Simulation summary

## Ni3Sn (space group P63/mmc), Co substituting for Sn, 1 in 6
r2SCAN results
energy of substitution: 1.27 eV

## IrAl₃ (space group P6₃/mmc, no. 194)
optB88-vdW results
density of states within about 0.4 eV of the Fermi energy: 0.228 states/eV per atom